α-Al₂O₃(0001) (hydroxylated, bridging OH: 15.3 nm⁻²), band of the antisymmetric Ru-C stretch of CH bonded to two C and Ru (2 modes per cell) at the reacting site after the step O-H* + RuCp2 → O-Ru(C5H5)* + CpH, A_cell = 1.4 nm² by rev-vdW-DF2 (remark: such values missed their lab check in r2SCAN+rVV10; the product may have lower forms; less sure, as it couples to atoms that were held) -> intensity-weighted centroid of the harmonic frequencies 440 cm-1
bare wurtzite ZnO(10-10), reaction WF5* → WF4* + F* (further dissociation; following WF6 → WF5* + F*; the grafted W is bonded to one O of the surface), 1.34 nm² cell by r2SCAN+rVV10 -> F-Zn bond length of the newly formed bond in the product 1.89 Å, W-O bond length of the newly formed bond in the product 1.84 Å